Calculated properties

According to r²SCAN, the (111) interface with fcc Au below and fcc Ir above (stacking from bottom to top, 12:13 coincidence cell, strain ≤ 1.5%, close-packed rows rotated by 16° from one crystal to the next) (remark: an idealized interface) has a Bader charge per area on the lower Au (positive = electron loss) of -0.5 e/nm² and a net Bader charge of the upper Ir normalised to interface area of 0.5 e/nm².